Cu Σ5(310) GB (form II) + O_i (site 2) was studied in r²SCAN (on a learned potential's structure, mesh ang: 32), where its energy of segregation per defect equals -0.48 eV.